| crystal | symmetry | case | theory | remark | surface formation energy [J/m2] |
|---|---|---|---|---|---|
| (110)-oriented InPd$_{4}$Y$_{5}$ surface | P4/mmm | d$_{slab}$ = 9.9 Å | r2SCAN meta-GGA | - | 1.1 |
| (100)-oriented CaGePd$_{2}$Si surface | I4mm | d$_{slab}$ = 8.4 Å | HSEsol+SOC | doubtful: it includes the strain energy of another functional's geometry | 1.2 |